Computed values

GdGa3 (Pm-3m) by r2SCAN meta-GGA -> atomic volume 19.4 Å^3/atom
RbCoO2 (R-3m) by DFT (PBE) -> atomic volume 12.3 Å^3/atom
LiBi3O6 (P2_1/c) by r2SCAN+D4 -> calculated energy gap 2.04 eV
Ba2LaIrO6 (C2/m) by HSE06 hybrid DFT -> maximum atomic magnetic moment μ_max 0.89 Bohr magnetons, saturation magnetization 0.00 T, energy change from FM to the most stable non-FM ordering -30 meV per magnetic atom
Fe3O5 (P-1) by r2SCAN+U -> calculated energy gap 0.00 eV
MnTi2Cl6 (C2/m) by r2SCAN+U+rVV10 -> calculated smallest direct gap 2.15 eV
K2Mg5Pb3 (I4/mmm) by r2SCAN meta-GGA -> net magnetization 0.00 μB/atom
Hg3Te2I2 (I213) by HSE06 hybrid DFT -> calculated smallest direct gap 2.55 eV [experiment: Hg3Te2I2 (C2/c): band gap 1.93 eV (direct)]
La6Co13Sb (I4/mcm) by r2SCAN meta-GGA -> density ρ 7.54 g/cm3, formation energy with respect to competing phases 16 meV/atom, E_coh 4.56 eV atom⁻¹, D(EF) 0.70 per eV per atom
Ba2LaInSe5 (Cmc2_1) by HSE06 hybrid DFT -> calculated smallest direct gap 1.96 eV
Au2Sc5F21 (P-1) by r2SCAN+rVV10 -> density ρ 3.89 g/cm3, E_coh 5.05 eV atom⁻¹
SrCuScSe3 (Cmcm) by r2SCAN meta-GGA -> density ρ 5.27 g/cm3, formation energy with respect to competing phases -28 meV/atom, E_coh 4.58 eV atom⁻¹